DFT results

compound & space group & method & shear modulus G [GPa] & Young's modulus of elasticity [GPa] & expt. \\
\hline
BiPt$_{2}$Pr$_{5}$ & #140 & PBEsol & 18 & 48 & - \\
Sn$_{3}$HfBi$_{4}$Ba$_{4}$K$_{4}$O$_{24}$ & #107 & r2SCAN & 87 & 214 & - \\
Sn$_{3}$Pt$_{2}$Ni & #194 & r2SCAN & 51 & 135 & - \\
BeCd$_{4}$S$_{5}$ & #82 & r2SCAN & 23 & 62 & - \\
Nd3Si6N11 & P21/c & r2SCAN & 115 & 283 & - \\
Na6LiAl3Ge2O12 & P1 & r2SCAN & 37 & 95 & - \\
Ti$_{6}$Zr$_{4}$KCs$_{7}$Ge$_{6}$O$_{35}$Te & #1 & r2SCAN & 31 & 78 & - \\
SrGe$_{2}$B$_{2}$O$_{8}$ & #62 & r2SCAN & 53 & 133 & - \\
Rb3SbTe3 & P213 & r2SCAN+rVV10 & 6 & 16 & - \\
Co$_{3}$Fe$_{2}$Mn & #164 & r2SCAN & 127 & 317 & - \\
H$_{2}$Si$_{2}$O$_{3}$ (HSQ) & #160 & r2SCAN+D4 & 17 & 46 & - \\
ThY$_{3}$N$_{3}$F$_{2}$ & #160 & r2SCAN & 80 & 200 & - \\
Al$_{2}$Pt$_{3}$Ba & #191 & r2SCAN & 61 & 158 & - \\
NiCa$_{2}$Si$_{3}$ & #20 & r2SCAN & 51 & 126 & - \\
ordered Sr$_{0.75}$Ca$_{0.25}$Bi$_{3}$ & #123 & r2SCAN+rVV10 & 12 & 34 & - \\
AlZr$_{2}$N MAX phase & - & r2SCAN+rVV10 & 106 & 258 & - \\
ZrBaNaSbO$_{6}$ & #148 & r2SCAN & 94 & 229 & - \\
FeAl$_{2}$O$_{4}$ (iron(II) aluminate) & #141 & r2SCAN+U & 86 & 226 & FeAl2O4 (hercynite spinel, Fd-3m): shear modulus = 84 GPa \\
Sn$_{3}$Ni$_{4}$Zr$_{3}$ & #119 & r2SCAN & 67 & 174 & - \\
MgAl$_{2}$O$_{4}$ (magnesium aluminum oxide) & #141 & r2SCAN & 120 & 301 & MgAl2O4 (Fd-3m): shear modulus = 107 GPa (ceramic, extrapolated to zero porosity), Young's modulus = 273 GPa (ceramic) \\
HgHf$_{2}$ & #194 & r2SCAN & 26.2 & 72.6 & - \\
V4Mo3Tc & R-3m & r2SCAN & 88 & 237 & - \\
CoNi$_{3}$O$_{6}$ & #2 & r2SCAN & 100 & 262 & - \\
V$_{3}$C$_{2}$ & #167 & PBEsol & 136 & 350 & - \\